DFT results

[r2SCAN+U] Cr3(P2O7)2 (space group P-1): gap slope with pressure = -29.5 meV/GPa, calculated gap slope with log volume = 2.48 eV, calculated least direct gap slope with log volume = 7.18 eV, log moment slope with log volume = 0.10, hydrostatic bulk modulus = 84.0 GPa
[r2SCAN+U] F5 O7 V4 (space group P1, no. 1): gap slope with pressure = -73.0 meV/GPa, calculated gap slope with log volume = 1.52 eV, calculated least direct gap slope with log volume = 1.55 eV, log moment slope with log volume = 0.19, hydrostatic bulk modulus = 20.8 GPa
[r2SCAN+U] Ag1 F6 In1 Ni1 (space group P-31c, no. 163): gap slope with pressure = -96.1 meV/GPa, calculated gap slope with log volume = 4.08 eV, calculated least direct gap slope with log volume = 4.05 eV, log moment slope with log volume = 0.01, hydrostatic bulk modulus = 42.5 GPa
[r2SCAN] Ag1 Bi1 Mo2 O8 (space group I-4, no. 82): gap slope with pressure = -30.3 meV/GPa, calculated gap slope with log volume = 2.71 eV, calculated least direct gap slope with log volume = 2.14 eV, hydrostatic bulk modulus = 89.3 GPa
[r2SCAN+U] double perovskite La2MnCrO6: gap slope with pressure = -7.2 meV/GPa, calculated gap slope with log volume = 1.22 eV, calculated least direct gap slope with log volume = 0.30 eV, log moment slope with log volume = 0.22, hydrostatic bulk modulus = 169 GPa
[r2SCAN] Mn1 Nd4 O1 Se6 (space group P63mc, no. 186) (remark: 4f levels left out; 4f moments left out): gap slope with pressure = -38.8 meV/GPa, calculated gap slope with log volume = 2.78 eV, calculated least direct gap slope with log volume = 2.21 eV, log moment slope with log volume = 0.13, hydrostatic bulk modulus = 71.6 GPa
[r2SCAN] Y211 (space group Pnma, no. 62): gap slope with pressure = 1.2 meV/GPa, calculated gap slope with log volume = -0.16 eV, calculated least direct gap slope with log volume = -0.15 eV, log moment slope with log volume = 0.04, hydrostatic bulk modulus = 131 GPa
[r2SCAN] Ir1 O6 Sc1 Sr3 (space group R-3c, no. 167): gap slope with pressure = 11.8 meV/GPa, calculated gap slope with log volume = -1.48 eV, calculated least direct gap slope with log volume = -1.48 eV, hydrostatic bulk modulus = 125 GPa
[r2SCAN] Ag1 Au1 F6 (space group P312, no. 149): gap slope with pressure = -47.5 meV/GPa, calculated gap slope with log volume = 1.66 eV, calculated least direct gap slope with log volume = 1.69 eV, hydrostatic bulk modulus = 34.9 GPa
[r2SCAN+rVV10] Ba3 Cu2 Mg2 Sb4 (space group P-3m1, no. 164): gap slope with pressure = -14.7 meV/GPa, calculated gap slope with log volume = 0.67 eV, calculated least direct gap slope with log volume = 0.28 eV, hydrostatic bulk modulus = 45.9 GPa
[r2SCAN+U] Ba1 Fe1 Ni3 O8 (space group C2/m, no. 12): gap slope with pressure = 0.4 meV/GPa, calculated gap slope with log volume = -0.04 eV, calculated least direct gap slope with log volume = -1.01 eV, log moment slope with log volume = 0.15, hydrostatic bulk modulus = 91.9 GPa
[r2SCAN+rVV10] B2 Se4 Sr1 (space group R-3, no. 148): gap slope with pressure = -127 meV/GPa, calculated gap slope with log volume = 3.00 eV, calculated least direct gap slope with log volume = 3.00 eV, hydrostatic bulk modulus = 23.5 GPa
[r2SCAN] Ba2Cu3O6 (space group P2/m): gap slope with pressure = -6.6 meV/GPa, calculated gap slope with log volume = 0.48 eV, calculated least direct gap slope with log volume = 0.42 eV, log moment slope with log volume = 0.34, hydrostatic bulk modulus = 72.9 GPa
[r2SCAN] lithium cuprate (space group C2/m, no. 12): gap slope with pressure = 7.5 meV/GPa, calculated gap slope with log volume = -0.66 eV, calculated least direct gap slope with log volume = -0.57 eV, log moment slope with log volume = 0.04, hydrostatic bulk modulus = 88.3 GPa
[r2SCAN+U] MgMnTi2O6 (space group R3): gap slope with pressure = -20.0 meV/GPa, calculated gap slope with log volume = 3.47 eV, calculated least direct gap slope with log volume = 3.45 eV, log moment slope with log volume = 0.08, hydrostatic bulk modulus = 174 GPa
[r2SCAN] cubic K2Zn2(SO4)3: gap slope with pressure = 107 meV/GPa, calculated gap slope with log volume = -6.57 eV, calculated least direct gap slope with log volume = -7.01 eV, hydrostatic bulk modulus = 61.7 GPa
[r2SCAN] half-Heusler HfCoBi (space group F-43m, no. 216): gap slope with pressure = 8.5 meV/GPa, calculated gap slope with log volume = -1.15 eV, calculated least direct gap slope with log volume = -7.40 eV, hydrostatic bulk modulus = 136 GPa
[r2SCAN] strontium monofluorophosphate (space group P21/c, no. 14): gap slope with pressure = 94.5 meV/GPa, calculated gap slope with log volume = -5.28 eV, calculated least direct gap slope with log volume = -5.59 eV, hydrostatic bulk modulus = 55.9 GPa
[r2SCAN+U+rVV10] Ba2 Cl6 Co1 (space group P21/c, no. 14): gap slope with pressure = -31.6 meV/GPa, calculated gap slope with log volume = 1.27 eV, calculated least direct gap slope with log volume = 1.21 eV, log moment slope with log volume = -0.01, hydrostatic bulk modulus = 40.1 GPa
[r2SCAN+U] dysprosium chromate (space group I4122, no. 98) (remark: 4f levels left out; 4f moments left out): gap slope with pressure = 1.9 meV/GPa, calculated gap slope with log volume = -0.26 eV, calculated least direct gap slope with log volume = 0.20 eV, log moment slope with log volume = 0.38, hydrostatic bulk modulus = 141 GPa
[r2SCAN] Ca2 O6 Ta1 Y1 (space group P21/c, no. 14): gap slope with pressure = 12.4 meV/GPa, calculated gap slope with log volume = -1.90 eV, calculated least direct gap slope with log volume = -1.67 eV, hydrostatic bulk modulus = 153 GPa
[r2SCAN] Ag1 Ga2 Li1 Se4 (space group I-4, no. 82): gap slope with pressure = 82.0 meV/GPa, calculated gap slope with log volume = -3.87 eV, calculated least direct gap slope with log volume = -3.87 eV, hydrostatic bulk modulus = 47.2 GPa
[r2SCAN] beryllium selenide (space group P42/mnm, no. 136): gap slope with pressure = -43.5 meV/GPa, calculated gap slope with log volume = 3.16 eV, calculated least direct gap slope with log volume = 1.99 eV, hydrostatic bulk modulus = 72.8 GPa [measured: BeSe (zincblende, F-43m): bulk modulus = 92 GPa]
[r2SCAN] In1 O3 Sc1 (space group Pnma, no. 62): gap slope with pressure = 42.9 meV/GPa, calculated gap slope with log volume = -6.82 eV, calculated least direct gap slope with log volume = -6.82 eV, hydrostatic bulk modulus = 159 GPa
[r2SCAN+rVV10] sulfur trioxide (space group Ama2, no. 40): gap slope with pressure = 8.6 meV/GPa, calculated gap slope with log volume = -0.16 eV, calculated least direct gap slope with log volume = -0.97 eV, hydrostatic bulk modulus = 18.2 GPa
[r2SCAN+rVV10] Bi4 Mg5 Sr1 (space group P-3m1, no. 164): gap slope with pressure = 15.6 meV/GPa, calculated gap slope with log volume = -0.63 eV, calculated least direct gap slope with log volume = -3.90 eV, hydrostatic bulk modulus = 40.1 GPa
[r2SCAN] Cu1 F2 Mo1 O3 (space group P21/m, no. 11): gap slope with pressure = -41.6 meV/GPa, calculated gap slope with log volume = 3.04 eV, calculated least direct gap slope with log volume = 3.08 eV, log moment slope with log volume = 0.05, hydrostatic bulk modulus = 73.1 GPa
[r2SCAN] Ba1 Pr2 S5 Zn1 (space group I4/mcm, no. 140) (remark: 4f levels left out): gap slope with pressure = -27.7 meV/GPa, calculated gap slope with log volume = 1.82 eV, calculated least direct gap slope with log volume = 1.82 eV, hydrostatic bulk modulus = 65.8 GPa
[r2SCAN+rVV10] Ba1 O1 Sb2 Sr3 (space group I4mm, no. 107): gap slope with pressure = -49.6 meV/GPa, calculated gap slope with log volume = 2.06 eV, calculated least direct gap slope with log volume = 2.06 eV, hydrostatic bulk modulus = 41.5 GPa
[r2SCAN+rVV10] silicon tetrafluoride (space group I-43m, no. 217): gap slope with pressure = 12.5 meV/GPa, calculated gap slope with log volume = -0.15 eV, calculated least direct gap slope with log volume = -2.11 eV, hydrostatic bulk modulus = 12.2 GPa
[r2SCAN+rVV10] B2S3 (space group P21/c): gap slope with pressure = -246 meV/GPa, calculated gap slope with log volume = 3.48 eV, calculated least direct gap slope with log volume = 1.05 eV, hydrostatic bulk modulus = 14.2 GPa
[r2SCAN] Ca1 F5 Ga1 (space group C2/c, no. 15): gap slope with pressure = 69.7 meV/GPa, calculated gap slope with log volume = -5.72 eV, calculated least direct gap slope with log volume = -5.72 eV, hydrostatic bulk modulus = 82.1 GPa